Relaxed structures from a DFT study of these cases:
- an N vacancy with added 2 H near the interface of Si3N4 on the polar faces of GaN
- an N vacancy near the interface of Si3N4 on the polar faces of GaN

They can include metastable forms and reference structures, such as a clean host or a free molecule. Learned potentials proposed many of the starting structures, and made any amorphous part.

A periodic cell (Ga75H23N145Si50, charge +1), relaxed in r2SCAN:
293
Lattice="11.4786 0 0 -0.4415 11.4701 0 -0.2932 -0.2245 23.9293" pbc="T T T"
H 7.246 10.22 0.035
N 10.166 1.225 0.446
N 0.047 6.618 0.544
N 9.201 4.386 0.684
N 1.686 0.437 0.834
N 7.007 1.932 0.789
N 3.841 2.709 0.837
N 0.782 3.565 0.838
N 6.143 4.969 0.782
N 2.136 8.851 0.79
N 10.528 9.633 0.757
N 4.297 11.098 0.767
N 3.095 5.783 0.936
N 8.307 7.344 0.93
N 5.256 8.081 0.93
N 7.413 10.367 1.021
Ga 8.749 2.479 1.239
Ga 10.15 7.833 1.314
Ga 9.223 10.963 1.305
Ga 6.528 0.241 1.431
Ga 3.37 0.901 1.449
Ga 0.405 1.681 1.355
Ga 5.7 3.135 1.373
Ga 10.966 4.864 1.413
Ga 7.873 5.541 1.442
Ga 1.791 7.029 1.365
Ga 3.879 9.347 1.407
Ga 0.821 10.19 1.356
Ga 2.599 4.08 1.476
Ga 4.792 6.264 1.457
Ga 6.994 8.584 1.589
N 0.359 1.747 3.337
N 8.8 2.472 3.264
N 5.667 3.173 3.338
N 10.993 4.814 3.335
N 10.177 7.836 3.279
N 3.748 9.455 3.339
N 0.771 10.146 3.331
N 9.205 10.927 3.291
N 6.524 0.135 3.395
N 3.467 0.94 3.408
N 2.6 4.01 3.425
N 7.924 5.511 3.367
N 1.723 7.089 3.353
N 4.9 6.286 3.461
N 7.08 8.552 3.484
H 4.378 8.705 3.602
Ga 1.67 0.453 3.986
Ga 10.102 1.218 3.99
Ga 7.032 1.924 3.95
Ga 3.905 2.717 4.03
Ga 0.831 3.504 4.007
Ga 9.253 4.218 3.975
Ga 6.174 4.89 3.954
Ga 3.062 5.818 3.999
Ga -0.014 6.573 4.006
Ga 8.493 7.279 3.989
Ga 2.01 8.875 4.033
Ga 10.512 9.65 3.968
Ga 7.459 10.391 4.009
Ga 4.333 11.169 4.075
Ga 5.816 7.581 4.571
N 7.026 1.878 5.925
N 9.265 4.21 5.926
N 6.305 4.798 5.895
N -0.071 6.55 5.95
N 8.464 7.268 5.94
N 10.478 9.647 5.928
N 1.672 0.469 5.96
N 10.101 1.199 5.956
N 3.918 2.721 5.981
N 0.854 3.514 5.962
N 3.023 5.85 5.953
N 1.962 8.919 5.961
N 7.433 10.349 5.96
N 4.31 11.085 6.015
H 5.566 5.393 6.249
Ga 6.534 0.124 6.624
Ga 3.423 0.948 6.638
Ga 0.381 1.746 6.634
Ga 8.767 2.447 6.591
Ga 5.699 3.095 6.614
Ga 2.625 4.046 6.615
Ga 11.008 4.761 6.601
Ga 7.989 5.5 6.571
Ga 1.641 7.111 6.597
Ga 10.16 7.873 6.62
Ga 7.132 8.537 6.557
Ga 0.723 10.199 6.644
Ga 9.193 10.904 6.621
Ga 4.367 7.038 6.722
Ga 3.727 9.345 6.697
N 8.748 2.498 8.538
N 5.661 3.241 8.543
N 10.988 4.798 8.548
N 7.881 5.567 8.488
N 4.781 6.363 8.51
N 1.698 7.117 8.54
N 6.967 8.619 8.477
N 6.523 0.198 8.575
N 3.422 0.997 8.586
N 0.377 1.745 8.604
N 2.58 4.048 8.565
N 10.1 7.915 8.561
N 3.832 9.433 8.649
N 0.777 10.177 8.611
N 9.19 10.915 8.575
Ga 9.203 4.297 9.139
Ga 6.11 5.047 9.112
Ga 8.325 7.352 9.126
Ga 10.077 1.234 9.208
Ga 6.99 1.984 9.206
Ga 3.886 2.773 9.233
Ga 3 5.828 9.206
Ga -0.066 6.606 9.159
Ga 5.203 8.149 9.188
Ga 7.422 10.405 9.192
Ga 4.288 11.193 9.23
Ga 1.688 0.463 9.31
Ga 0.832 3.528 9.254
Ga 2.085 8.89 9.272
Ga 10.519 9.694 9.314
N 8.33 7.393 11.032
N 10.053 1.253 11.142
N 9.189 4.352 11.055
N 6.125 5.01 11.072
N 2.999 5.825 11.144
N -0.069 6.646 11.07
N 5.235 8.079 11.102
N 6.985 1.976 11.163
N 3.887 2.777 11.18
N 0.822 3.542 11.246
N 2.123 8.85 11.213
N 7.415 10.405 11.154
N 4.261 11.13 11.154
N 1.706 0.444 11.287
N 10.536 9.756 11.334
Ga 6.468 0.173 11.735
Ga 8.766 2.576 11.709
Ga 10.951 4.878 11.667
Ga 7.856 5.634 11.714
Ga 4.791 6.271 11.71
Ga 10.081 7.908 11.745
Ga 6.992 8.604 11.724
Ga 5.661 3.241 11.775
Ga 1.665 7.064 11.837
Ga 3.912 9.313 11.78
Ga 3.473 0.993 11.9
Ga 0.338 1.728 11.869
Ga 2.597 4.073 11.935
Ga 9.111 11.014 11.887
Ga 0.911 10.121 12.043
H 0.187 1.535 13.403
H 3.743 1.15 13.474
N 6.102 0.002 13.562
N 8.941 2.959 13.556
N 10.788 5.207 13.593
N 8.074 5.782 13.627
N 5.014 6.111 13.6
N 9.991 7.824 13.638
N 6.981 8.29 13.603
N 2.951 4.286 13.804
N 1.397 7.13 13.754
N 4.053 8.691 13.757
N 9.024 -0.002 13.937
N 5.582 3.147 13.862
H -0.022 4.541 14.015
N 1.561 9.82 13.972
H 6.554 3.395 14.084
Si 9.143 4.581 14.088
Si 8.396 7.424 14.159
Si 5.491 7.618 14.204
H 4.257 9.623 14.15
Si -0.223 6.841 14.277
Si 4.558 4.657 14.36
H 0.446 2.667 14.46
Si 2.377 8.34 14.497
H 9.324 10.972 14.487
Si 5.599 1.337 14.587
Si 6.959 11.178 14.631
Si 8.834 1.723 14.719
N 0.55 3.409 15.157
N 7.257 1.38 15.289
Si 2.175 3.912 15.273
Si 0.891 10.605 15.265
N 1.518 0.813 15.511
N 10.666 10.649 15.685
N 3.371 2.742 15.85
N 9.2 4.335 15.754
N 4.657 0.461 15.911
N 10.096 1.843 15.914
N 5.691 7.651 15.912
N 8.466 7.856 15.864
N 6.59 10.174 15.935
N -0.389 6.792 16.024
N 4.713 4.837 16.09
Si 10.612 3.467 16.18
N 2.801 8.045 16.181
Si -0.105 0.81 16.289
Si 3.02 1.181 16.284
H 9.036 5.121 16.369
N 1.955 5.259 16.404
Si 7.037 8.587 16.45
Si 9.803 7.586 16.907
Si 4.375 7.93 16.911
N 1.286 10.033 16.905
Si 5.271 10.866 16.927
Si 4.543 3.344 16.985
H 6.429 2.064 17.07
Si 3.451 5.396 17.207
Si 0.502 5.755 17.16
Si -0.367 10.2 17.306
N 4.248 9.58 17.538
N 11.073 4.212 17.621
Si 2.51 9.172 17.61
N 5.701 2.363 17.725
H 6.81 6.043 17.849
N 2.595 1.355 17.932
N 10.302 8.916 17.949
N -0.145 0.319 18.01
N 9.397 6.435 18.098
N 4.068 6.698 18.108
N 6.862 0.12 18.178
N 3.502 4.004 18.202
N 7.088 8.765 18.161
H 2.045 0.615 18.342
N 0.606 6.748 18.597
H 8.745 2.14 18.656
Si 7.928 5.989 18.804
Si 2.672 2.735 18.937
Si 7.377 10.358 18.887
N 9.642 2.205 19.131
Si 10.065 3.885 19.061
Si 5.925 1.275 19.154
N 8.358 4.425 19.347
N 2.111 8.849 19.342
Si 10.362 0.684 19.423
Si 10.568 6.511 19.38
N 8.982 10.669 19.515
Si 6.506 8.123 19.726
Si 10.114 9.295 19.653
Si 4.28 6.277 19.831
Si 1.61 7.268 19.946
N 4.983 -0.063 19.954
N 1.295 3.027 19.964
N 3.806 2.309 20.132
N 10.931 4.977 20.087
N 5.432 4.905 20.183
N 2.569 5.859 20.278
N 7.501 6.859 20.259
N 9.904 7.769 20.33
N 4.898 7.923 20.28
N 6.644 9.753 20.324
N 6.4 2.474 20.377
Si 7.118 4.037 20.444
N 2.146 0.318 20.507
Si 1.131 4.653 20.613
N -0.024 9.886 20.609
Si 1.721 10.063 20.586
Si 3.778 0.745 20.79
Si 4.897 3.369 20.762
Si 4.785 9.734 20.804
Si 1.134 1.596 21.05
N 10.993 0.933 21.138
H -0.383 10.702 21.121
Si 8.696 7.371 21.478
H 0.169 8.232 21.53
N 0.712 7.369 21.573
N 3.141 9.876 21.68
Si 7.263 10.095 21.922
N 8.369 0.283 22.156
N 7.369 4.299 22.187
N 0.789 4.828 22.328
N 8.204 8.743 22.336
N 4.521 3.64 22.426
N 9.553 6.024 22.375
N 5.534 10.146 22.412
H 7.571 0.821 22.517
N 4.083 0.944 22.468
Si 9.812 1.254 22.493
N 1.681 2.297 22.536
N 10.134 3.03 22.524
H 5.504 6.128 22.593
Si -0.154 6.233 22.644
Si 8.98 4.39 22.835
Si 4.054 10.834 22.944
Si 3.427 2.405 23.04
Si 0.392 3.349 23.042
Si 5.792 4.723 22.951
H 1.869 8.606 23.696
H 10.145 9.397 23.666
H 7.95 7.288 23.85
H 5.021 7.884 23.837

A periodic cell (Ga75H23N145Si50, charge +1), relaxed in r2SCAN:
293
Lattice="11.4786 0 0 -0.4415 11.4701 0 -0.2932 -0.2245 23.9293" pbc="T T T"
H 7.25 10.12 0.089
N 10.122 1.241 0.465
Ga 4.725 6.328 0.619
N 0 6.645 0.557
N 9.157 4.421 0.687
N 6.13 4.975 0.706
N 2.066 8.881 0.744
N 4.268 11.15 0.735
N 1.644 0.466 0.822
N 6.967 1.978 0.796
N 3.818 2.752 0.819
N 0.759 3.594 0.846
N 5.228 8.168 0.807
N 10.47 9.652 0.78
N 3.042 5.835 0.938
N 8.224 7.4 0.991
N 7.359 10.352 1.069
Ga 8.714 2.508 1.261
Ga 3.801 9.406 1.34
Ga 9.169 10.977 1.349
Ga 6.503 0.273 1.428
Ga 3.328 0.941 1.437
Ga 0.365 1.705 1.371
Ga 5.664 3.181 1.416
Ga 10.929 4.89 1.426
Ga 1.729 7.086 1.383
Ga 10.085 7.858 1.361
Ga 0.764 10.224 1.36
Ga 2.58 4.105 1.483
Ga 7.827 5.58 1.465
Ga 6.903 8.599 1.751
H 4.963 6.87 2.862
N 3.638 9.601 3.216
N 0.321 1.778 3.342
N 8.773 2.511 3.272
N 10.955 4.849 3.343
N 1.678 7.122 3.347
N 10.091 7.856 3.32
N 0.716 10.178 3.331
N 9.152 10.946 3.326
N 6.501 0.199 3.389
N 3.414 1.039 3.381
N 5.637 3.283 3.366
N 2.564 4.081 3.417
N 7.868 5.55 3.383
H 4.313 8.946 3.61
N 6.914 8.57 3.654
N 4.848 6.453 3.78
Ga 1.641 0.486 3.985
Ga 10.064 1.242 4.006
Ga 6.999 1.992 3.964
Ga 3.877 2.791 4.043
Ga 0.796 3.537 4.009
Ga 9.211 4.261 3.993
Ga 3.005 5.871 4.045
Ga -0.065 6.61 4.03
Ga 1.989 8.918 4.007
Ga 10.47 9.667 3.993
Ga 4.288 11.272 4.03
Ga 6.139 5.006 4.068
Ga 8.366 7.32 4.064
Ga 7.399 10.419 4.066
Ga 5.413 8.009 4.959
N 7.029 1.928 5.929
N 9.26 4.233 5.938
N 2.051 8.906 5.938
N 10.513 9.646 5.947
N 1.672 0.475 5.952
N 10.091 1.2 5.965
N 3.905 2.769 5.985
N 0.84 3.517 5.959
N 6.206 4.903 5.989
N 3.105 5.841 6
N 0.004 6.563 5.967
N 8.493 7.258 5.987
N 7.429 10.335 6.011
N 4.31 11.249 5.964
Ga 3.887 9.394 6.393
Ga 6.546 0.163 6.61
Ga 3.417 0.998 6.63
Ga 0.375 1.74 6.633
Ga 8.771 2.465 6.601
Ga 5.696 3.159 6.62
Ga 2.598 4.044 6.631
Ga 11.01 4.783 6.607
Ga 7.949 5.497 6.597
Ga 1.762 7.107 6.612
Ga 10.197 7.862 6.631
Ga 0.783 10.182 6.633
Ga 9.203 10.892 6.636
Ga 4.933 6.176 6.676
Ga 7.144 8.478 6.658
N 3.929 9.328 8.415
N 7.91 5.541 8.525
N 1.744 7.084 8.544
N 6.559 0.172 8.564
N 3.451 0.961 8.578
N 0.397 1.725 8.603
N 8.77 2.48 8.55
N 5.683 3.209 8.564
N 2.595 4.012 8.578
N 11.014 4.784 8.554
N 4.827 6.258 8.581
N 10.144 7.894 8.573
N 7.037 8.595 8.559
N 0.831 10.15 8.596
N 9.23 10.896 8.587
Ga 5.247 8.078 9.124
Ga 4.323 11.107 9.135
Ga 10.1 1.216 9.212
Ga 7.008 1.952 9.209
Ga 3.912 2.736 9.237
Ga 9.234 4.277 9.152
Ga 6.169 4.98 9.193
Ga 3.03 5.792 9.214
Ga -0.022 6.591 9.161
Ga 8.38 7.32 9.158
Ga 2.175 8.863 9.188
Ga 7.46 10.386 9.201
Ga 1.716 0.441 9.294
Ga 0.848 3.506 9.26
Ga 10.568 9.672 9.307
N 10.077 1.232 11.149
N 9.216 4.327 11.07
N 6.161 4.968 11.131
N -0.041 6.624 11.074
N 8.366 7.362 11.06
N 5.256 8.04 11.062
N 4.287 11.072 11.082
N 7.006 1.944 11.17
N 3.909 2.747 11.184
N 3.021 5.794 11.152
N 2.166 8.829 11.157
N 7.444 10.381 11.163
N 1.729 0.423 11.272
N 0.841 3.518 11.251
N 10.57 9.735 11.329
Ga 6.481 0.136 11.711
Ga 8.787 2.551 11.715
Ga 10.977 4.858 11.674
Ga 7.889 5.609 11.738
Ga 4.814 6.245 11.706
Ga 10.112 7.89 11.749
Ga 7.009 8.575 11.705
Ga 3.945 9.271 11.749
Ga 5.681 3.201 11.794
Ga 1.694 7.049 11.818
Ga 3.507 0.947 11.855
Ga 0.364 1.703 11.868
Ga 2.615 4.044 11.933
Ga 9.138 10.991 11.883
Ga 0.948 10.096 12.007
H 3.796 1.103 13.44
H 0.215 1.512 13.403
N 6.1 -0.027 13.542
N 8.95 2.945 13.564
N 10.8 5.195 13.602
N 8.088 5.77 13.65
N 5.02 6.096 13.602
N 10.005 7.817 13.643
N 6.989 8.275 13.595
N 1.41 7.124 13.741
N 4.066 8.674 13.741
N 2.951 4.272 13.804
N 9.028 -0.018 13.938
N 5.58 3.125 13.871
H -0.009 4.53 14.022
N 1.574 9.81 13.957
H 6.55 3.37 14.102
Si 9.155 4.566 14.097
H 4.273 9.613 14.117
Si 8.407 7.416 14.156
Si 5.502 7.602 14.197
Si -0.209 6.833 14.274
Si 4.559 4.643 14.356
H 0.445 2.649 14.461
Si 2.391 8.332 14.48
H 9.323 10.954 14.49
Si 5.587 1.309 14.564
Si 6.958 11.158 14.614
Si 8.831 1.702 14.718
N 0.55 3.387 15.163
Si 0.892 10.589 15.249
N 7.247 1.356 15.273
Si 2.172 3.899 15.269
N 1.515 0.797 15.501
N 10.668 10.633 15.682
N 3.364 2.731 15.849
N 9.204 4.321 15.764
N 4.647 0.444 15.901
N 10.09 1.827 15.921
N 5.696 7.638 15.91
N 8.472 7.857 15.863
N 6.587 10.162 15.928
N -0.382 6.788 16.025
N 4.709 4.827 16.087
Si 10.613 3.45 16.183
N 2.806 8.037 16.171
Si -0.107 0.795 16.281
Si 3.013 1.168 16.275
H 9.049 5.115 16.371
N 1.95 5.251 16.399
Si 7.039 8.579 16.446
Si 9.808 7.585 16.902
Si 4.377 7.923 16.9
N 1.289 10.024 16.896
Si 5.267 10.853 16.911
H 6.413 2.049 17.047
Si 4.533 3.335 16.977
Si 3.447 5.391 17.196
Si 0.5 5.748 17.161
Si -0.362 10.191 17.302
N 4.25 9.568 17.538
N 11.075 4.205 17.622
Si 2.511 9.163 17.6
N 5.692 2.35 17.71
H 6.803 6.053 17.84
N 2.571 1.352 17.921
N -0.15 0.308 18.009
N 10.306 8.911 17.952
N 9.396 6.439 18.096
N 4.061 6.694 18.102
N 6.856 0.109 18.168
N 3.495 4.003 18.199
N 7.085 8.759 18.162
H 2.011 0.618 18.327
H 8.768 2.13 18.596
N 0.601 6.736 18.606
Si 7.923 5.996 18.792
Si 2.647 2.736 18.92
Si 7.369 10.353 18.884
Si 5.916 1.261 19.132
N 9.635 2.201 19.125
Si 10.06 3.882 19.051
N 8.348 4.421 19.313
N 2.1 8.85 19.338
Si 10.355 0.679 19.42
Si 10.557 6.513 19.384
N 8.972 10.667 19.516
Si 6.497 8.121 19.725
Si 10.105 9.294 19.65
Si 4.267 6.28 19.819
N 4.967 -0.067 19.942
Si 1.601 7.27 19.949
N 1.279 3.033 19.963
N 3.786 2.306 20.105
N 10.909 4.976 20.092
N 5.429 4.905 20.18
N 2.564 5.864 20.291
N 7.491 6.854 20.256
N 9.888 7.772 20.336
N 4.888 7.918 20.281
N 6.631 9.753 20.325
N 6.385 2.467 20.351
Si 7.111 4.021 20.396
N 2.124 0.324 20.501
Si 1.11 4.657 20.616
N -0.037 9.887 20.609
Si 1.705 10.069 20.577
Si 4.882 3.361 20.721
Si 3.758 0.748 20.767
Si 4.767 9.734 20.794
N 10.973 0.939 21.145
Si 1.113 1.603 21.05
H -0.397 10.698 21.128
Si 8.677 7.372 21.483
H 0.159 8.242 21.531
N 0.698 7.376 21.579
N 3.125 9.884 21.669
Si 7.24 10.095 21.929
N 7.38 4.289 22.141
N 8.349 0.279 22.172
N 0.769 4.842 22.335
N 8.167 8.733 22.349
N 4.067 0.96 22.441
N 4.512 3.626 22.39
N 9.533 6.031 22.379
N 5.51 10.138 22.411
H 7.555 0.812 22.549
Si 9.791 1.256 22.51
N 1.664 2.313 22.533
N 10.119 3.036 22.539
H 5.388 6.068 22.612
Si -0.177 6.249 22.656
Si 8.977 4.4 22.841
Si 5.833 4.632 22.885
Si 4.034 10.858 22.925
Si 3.408 2.41 23.026
Si 0.375 3.362 23.051
H 1.756 8.618 23.65
H 10.073 9.407 23.69
H 5.166 8.273 23.787
H 7.848 7.404 23.919

A periodic cell (Ga75H23N145Si50, charge +3), relaxed in HSE06:
293
Lattice="11.4786 0 0 -0.4415 11.4701 0 -0.2932 -0.2245 23.9293" pbc="T T T"
Ga 7.189 8.661 0.148
N 10.182 1.222 0.446
N 0.036 6.638 0.548
N 9.186 4.4 0.699
N 5.329 8.08 0.663
N 7.009 1.952 0.842
N 3.846 2.716 0.84
N 0.776 3.579 0.842
N 6.153 4.97 0.769
N 2.225 8.857 0.844
N 10.588 9.633 0.816
N 7.5 10.47 0.844
N 4.317 11.094 0.776
N 1.709 0.433 0.87
N 3.1 5.795 0.922
N 8.385 7.291 0.858
Ga 0.428 1.689 1.349
Ga 8.756 2.492 1.251
Ga 1.798 7.035 1.348
Ga 6.547 0.24 1.429
Ga 5.698 3.161 1.398
Ga 10.958 4.877 1.416
Ga 4.819 6.283 1.368
Ga 10.173 7.85 1.392
Ga 4.007 9.326 1.442
Ga 0.897 10.183 1.407
Ga 9.298 10.971 1.366
Ga 3.396 0.909 1.453
Ga 2.602 4.089 1.458
Ga 7.849 5.549 1.492
H 7.032 8.611 2.517
N 0.379 1.745 3.336
N 8.82 2.501 3.276
N 10.982 4.836 3.342
N 1.71 7.094 3.35
N 10.136 7.853 3.339
N 9.26 10.938 3.323
N 6.561 0.181 3.389
N 3.5 0.947 3.411
N 5.669 3.261 3.371
N 2.589 4.004 3.408
N 7.893 5.544 3.406
N 4.853 6.331 3.39
N 3.956 9.353 3.401
N 0.847 10.124 3.38
N 7.046 8.62 3.531
Ga 7.035 1.996 3.935
Ga 3.038 5.806 3.938
Ga 1.703 0.46 3.984
Ga 10.123 1.252 3.999
Ga 3.918 2.737 4.021
Ga 0.818 3.512 3.99
Ga 9.237 4.256 3.99
Ga 6.126 5.015 4.012
Ga -0.023 6.591 4.022
Ga 8.409 7.304 4.013
Ga 5.248 8.081 3.961
Ga 2.145 8.857 3.998
Ga 10.567 9.649 3.996
Ga 7.501 10.471 3.998
Ga 4.371 11.167 4.033
H 5.311 8.137 5.82
N 7.027 1.975 5.919
N 0.813 3.511 5.949
N 9.225 4.277 5.941
N 3.03 5.813 5.925
N 7.471 10.425 5.95
N 1.702 0.458 5.964
N 10.108 1.23 5.96
N 3.917 2.755 5.976
N 6.138 5.026 5.958
N -0.044 6.578 5.968
N 8.36 7.334 5.954
N 2.144 8.867 5.956
N 10.536 9.644 5.95
N 4.368 11.168 5.984
Ga 6.58 0.219 6.623
Ga 3.441 1.001 6.633
Ga 0.39 1.737 6.639
Ga 8.777 2.494 6.6
Ga 5.698 3.199 6.604
Ga 2.558 3.999 6.608
Ga 10.989 4.784 6.608
Ga 7.907 5.54 6.591
Ga 1.72 7.081 6.616
Ga 10.152 7.87 6.625
Ga 7.242 8.691 6.649
Ga 0.792 10.17 6.638
Ga 9.255 10.94 6.633
Ga 4.728 6.024 6.689
Ga 3.721 9.558 6.698
N 8.763 2.496 8.543
N 5.673 3.239 8.543
N 10.998 4.791 8.549
N 7.885 5.564 8.511
N 4.793 6.29 8.544
N 1.721 7.09 8.543
N 6.992 8.625 8.511
N 3.901 9.356 8.55
N 6.554 0.196 8.566
N 3.455 0.965 8.576
N 0.395 1.728 8.601
N 2.583 4.023 8.556
N 10.11 7.905 8.559
N 0.823 10.145 8.594
N 9.216 10.907 8.578
Ga 10.092 1.232 9.219
Ga 7.002 1.986 9.215
Ga 3.901 2.754 9.239
Ga 9.217 4.294 9.152
Ga 6.153 5.001 9.197
Ga 2.99 5.796 9.239
Ga -0.055 6.595 9.166
Ga 8.35 7.337 9.156
Ga 5.236 8.081 9.158
Ga 7.45 10.419 9.228
Ga 4.332 11.165 9.215
Ga 1.709 0.444 9.302
Ga 0.835 3.513 9.265
Ga 2.116 8.851 9.263
Ga 10.549 9.682 9.318
N 8.336 7.382 11.049
N 10.058 1.244 11.147
N 9.196 4.343 11.065
N 6.137 4.984 11.123
N -0.065 6.636 11.073
N 5.24 8.046 11.072
N 4.277 11.088 11.127
N 6.988 1.966 11.167
N 3.893 2.759 11.181
N 0.825 3.532 11.245
N 3.001 5.805 11.16
N 2.143 8.833 11.194
N 7.423 10.396 11.173
N 1.712 0.425 11.263
N 10.548 9.745 11.329
Ga 6.472 0.165 11.745
Ga 8.772 2.567 11.721
Ga 10.956 4.868 11.683
Ga 7.87 5.623 11.742
Ga 4.793 6.249 11.73
Ga 6.991 8.587 11.729
Ga 5.659 3.214 11.808
Ga 1.665 7.051 11.849
Ga 10.087 7.9 11.759
Ga 3.927 9.28 11.779
Ga 3.477 0.963 11.882
Ga 0.35 1.713 11.864
Ga 9.123 11.008 11.903
Ga 2.596 4.05 11.95
Ga 0.924 10.109 12.037
H 0.218 1.516 13.403
H 3.696 1.106 13.456
N 6.093 0.022 13.567
N 8.937 2.955 13.564
N 10.785 5.201 13.607
N 8.073 5.774 13.645
N 5.004 6.093 13.613
N 9.978 7.818 13.646
N 6.964 8.272 13.605
N 4.043 8.678 13.749
N 2.927 4.287 13.818
N 1.379 7.136 13.757
N 9.016 0.001 13.948
N 5.561 3.133 13.888
H -0.031 4.537 14.037
N 1.548 9.821 13.969
H 6.528 3.392 14.114
Si 9.143 4.574 14.099
H 4.253 9.608 14.142
Si 8.384 7.414 14.167
Si 5.477 7.601 14.209
Si -0.239 6.838 14.289
Si 4.531 4.646 14.38
H 0.438 2.658 14.494
Si 2.363 8.343 14.497
H 9.31 10.978 14.507
Si 5.603 1.345 14.611
Si 6.95 11.187 14.637
Si 8.83 1.725 14.734
N 0.535 3.407 15.181
N 7.253 1.378 15.305
Si 2.154 3.923 15.294
Si 0.877 10.604 15.266
N 1.505 0.81 15.522
N 10.654 10.652 15.691
N 9.187 4.327 15.763
N 4.641 0.477 15.912
N 10.088 1.844 15.929
N 3.348 2.754 15.862
N 5.67 7.648 15.916
N 8.445 7.856 15.87
N 6.569 10.176 15.933
N -0.418 6.793 16.037
N 4.677 4.843 16.106
Si 10.597 3.468 16.197
N 2.786 8.05 16.181
Si -0.113 0.81 16.296
Si 3.003 1.191 16.291
H 9.014 5.114 16.37
N 1.918 5.268 16.427
Si 7.013 8.589 16.439
Si 9.777 7.588 16.917
Si 4.356 7.935 16.91
N 1.266 10.03 16.904
Si 5.247 10.87 16.918
Si 4.509 3.352 17.001
H 6.39 2.064 17.079
Si 3.416 5.405 17.217
Si 0.459 5.763 17.181
Si -0.384 10.2 17.309
N 4.227 9.583 17.536
N 11.04 4.23 17.639
Si 2.493 9.174 17.605
N 5.663 2.363 17.733
H 6.774 6.048 17.83
N 2.567 1.368 17.937
N -0.166 0.316 18.018
N 10.277 8.92 17.958
N 9.366 6.459 18.129
N 4.039 6.708 18.115
N 6.818 0.124 18.173
N 3.476 4.018 18.223
N 7.061 8.769 18.154
H 2.018 0.626 18.343
H 8.741 2.151 18.649
N 0.554 6.764 18.621
Si 7.888 5.986 18.79
Si 2.641 2.744 18.944
Si 7.347 10.368 18.862
Si 5.878 1.274 19.147
N 9.626 2.22 19.142
Si 10.036 3.905 19.068
N 8.323 4.43 19.342
N 2.09 8.859 19.344
Si 10.343 0.697 19.422
Si 10.52 6.544 19.421
N 8.945 10.687 19.517
Si 10.073 9.319 19.642
Si 6.457 8.133 19.701
Si 4.244 6.274 19.826
Si 1.577 7.278 19.941
N 4.942 -0.07 19.957
N 1.264 3.045 19.975
N 3.772 2.308 20.141
N 10.883 5 20.112
N 5.405 4.902 20.194
N 7.433 6.85 20.246
N 2.533 5.872 20.283
N 4.86 7.934 20.279
N 6.612 9.763 20.298
N 6.367 2.465 20.378
Si 7.085 4.03 20.432
N 9.808 7.821 20.379
N 2.11 0.325 20.511
Si 1.093 4.674 20.615
N -0.06 9.893 20.602
Si 1.68 10.071 20.577
Si 3.741 0.744 20.794
Si 4.869 3.365 20.764
Si 4.711 9.731 20.779
N 10.972 0.939 21.149
Si 1.112 1.614 21.054
H -0.41 10.716 21.106
Si 8.594 7.325 21.467
N 0.648 7.373 21.55
H 0.113 8.24 21.502
N 3.093 9.877 21.684
Si 7.149 10.149 21.881
N 8.341 0.28 22.159
N 7.358 4.275 22.177
H 7.534 0.903 22.282
N 0.747 4.845 22.333
N 4.511 3.631 22.431
N 9.49 6.039 22.396
N 7.909 8.652 22.412
N 5.475 10.147 22.388
N 4.047 0.94 22.475
Si 9.811 1.257 22.507
N 1.662 2.311 22.545
N 10.114 3.029 22.541
H 5.516 6.104 22.572
Si -0.191 6.248 22.644
Si 8.954 4.366 22.846
Si 5.794 4.698 22.938
Si 4.003 10.834 22.946
Si 3.412 2.409 23.043
Si 0.375 3.362 23.048
H 4.642 7.766 23.65
H 10.281 9.415 23.727
H 1.964 8.648 23.75
H 8.431 6.748 23.868
H 7.306 10.78 23.902
